First-principles data

r²SCAN+rVV10 predicts that amorphous C92B8 at 2.444 g/cm³ (remark: a learned potential made the glass) has a mean coordination of 3.22, a mean bond length of 1.473 Å, a formation energy of 0.582 eV/atom and a pressure of -0.0055 GPa.

r²SCAN+rVV10 predicts that a-SbSe (atomic ratio Sb:Se = 27:73) (remark: a learned potential made the glass) has a mean coordination of 2.41 and a formation energy of -0.0818 eV/atom.